| compound | symmetry | functional | B_0 [GPa] |
|---|---|---|---|
| ordered BaNiSi0.25Ge1.75 | Cm | PBEsol | 74 |
| IrPdNi4Ge4Si2 | I4mm | HSE06 | 159 |
| Fe3Co2Ni5 | P3m1 | EAM (force field) | 151 |
| DyTi2In4 | I4/mmm | PET-OMat-S (machine-learned potential) | 74 |
| FeMoCo16 | C2/m | PET-OMat-S (machine-learned potential) | 178 |
| CsKH2Br4 | I422 | PET-MAD-S 1.6 (machine-learned potential) | 12 |
| InGeS3 | P-31m | SevenNet-l3i5+D3(BJ) (machine-learned potential) | 35 |
| Mg4Zn2S4TeSe | Cm | PBEsol | 57 |